Simulation summary

ZnV₂O₄ in No. 1
functional: r2SCAN+U
hole mass (along [1−10]): 7.7 m_e